Computed values

MoOCl4* → MoOCl3* + Cl* on Mo(110) precovered with 10.7 O/nm², 1.12 nm² cell | optB88-vdW//rev-vdW-DF2 (remark: the same calculation in rev-vdW-DF2 missed its lab check on clean surfaces' barriers; the layer has a lower arrangement that the search missed; the barrier may be far too high, as the path may not begin at the reactant's lowest pose; the layer rearranges into a higher form than its reference, and a lower one may exist; a lower path, on which other bonds change too, may exist; the clean surface's value is doubtful) | change in apparent activation energy relative to the clean surface, both measured from the gas phase: 3.56 eV
Al(CH3)2Cl* dissociation to Al(CH3)2* + Cl* over N-precovered (10.9 nm⁻²), Al-terminated θ-CuAl2(001), 1.46 nm² cell | RPBE//rev-vdW-DF2 (remark: the surface itself rearranges; may include a further rebuilding of the surface; it binds differently on the clean surface) | change in apparent activation energy relative to the clean surface, both measured from the gas phase: -0.25 eV
O2* → 2 O* on acac-precovered Rh(111) (1.3 acac/nm²), 1.57 nm² cell, acac: acetylacetonate | rev-vdW-DF2 (remark: this method missed its lab check on clean surfaces' barriers; the clean surface's value is doubtful; the clean surface's cell may differ in width) | change in apparent activation energy relative to the clean surface, both measured from the gas phase: -0.12 eV
reaction SiCl* → Cl* + Si* on Si-terminated tetragonal MoSi2(112) precovered with 4.8 Si per nm², 1.24 nm² cell | optB88-vdW//rev-vdW-DF2 (remark: the same calculation in rev-vdW-DF2 missed its lab check on clean surfaces' barriers; the barrier may be far too high, as the path may not begin at the reactant's lowest pose; the surface itself rearranges; a lower path, on which other bonds change too, may exist; the clean surface's value is doubtful) | change in apparent activation energy relative to the clean surface, both measured from the gas phase: 0.26 eV
dissociation of CH2CCC* into CH2C* and C2* on the Ni/Si-terminated NiSi(111) surface precovered with 13.0 Si atoms per nm², 1.16 nm² cell | rev-vdW-DF2 (remark: this method missed its lab check on clean surfaces' barriers; the clean surface was searched harder than the layer) | change in apparent activation energy relative to the clean surface, both measured from the gas phase: 0.61 eV
reaction Ni(iPr-amd)2* → Ni(CH3CH(CH2)NC(CH3)NCH(CH3)CH3)(iPr-amd)* + H* on Al/Ni-terminated NiAl(110) precovered with 2.4 CH3 per nm², 1.64 nm² cell, iPr-amd: N,N'-diisopropylacetamidinate | RPBE//rev-vdW-DF2 (remark: the clean surface was searched harder than the layer; it binds differently on the clean surface) | change in apparent activation energy relative to the clean surface, both measured from the gas phase: 0.85 eV
dissociation of adsorbed Ir(C2H4) into adsorbed Ir and adsorbed C2H4 on the Ir(111) surface at an initial iodine coverage of 3.9 atoms/nm², 1.03 nm² cell | optB88-vdW//rev-vdW-DF2 (remark: the same calculation in rev-vdW-DF2 missed its lab check on clean surfaces' barriers; the clean surface was searched harder than the layer; DFT didn't follow the whole path) | change in apparent activation energy relative to the clean surface, both measured from the gas phase: 0.11 eV
reaction chd* → cyclo[CH2CHCHCHCHCH]* + H* on Ru(0001) precovered with 9.8 O per nm², 1.02 nm² cell, chd: 1,3-cyclohexadiene | optB88-vdW//rev-vdW-DF2 (remark: the same calculation in rev-vdW-DF2 missed its lab check on clean surfaces' barriers) | change in apparent activation energy relative to the clean surface, both measured from the gas phase: 1.22 eV
the reaction CH* → C* + H* on Al/Sc-terminated Al3Sc(111) precovered with 14.6 N per nm², 1.16 nm² cell | RPBE//rev-vdW-DF2 (remark: the layer has a lower arrangement that the search missed; the barrier may be too high, as the path starts above the reactants' lowest state; the surface itself rearranges; counts from the reactant's rearranged layer; may include a further rebuilding of the surface) | change in apparent activation energy relative to the clean surface, both measured from the gas phase: -0.19 eV
C2H5* decomposition to C2H4* + H* over Co/Si-terminated CoSi(100) with 15.4 atoms/nm² of predeposited silicon, 1.17 nm² cell | r2SCAN+rVV10//rev-vdW-DF2 (remark: the same calculation in rev-vdW-DF2 missed its lab check on clean surfaces' barriers; the surface itself rearranges; the energy of spin polarization is rev-vdW-DF2's; the layer rearranges into a higher form than its reference, and a lower one may exist; the slab's lower magnetic state isn't used) | change in apparent activation energy relative to the clean surface, both measured from the gas phase: 0.76 eV
the reaction TiI4* → TiI3* + I* on Si-terminated C54-TiSi2(111) precovered with 8.8 Si per nm², 1.36 nm² cell | r2SCAN+rVV10//rev-vdW-DF2 (remark: the same calculation in rev-vdW-DF2 missed its lab check on clean surfaces' barriers; the clean surface's value is doubtful) | change in apparent activation energy relative to the clean surface, both measured from the gas phase: 0.58 eV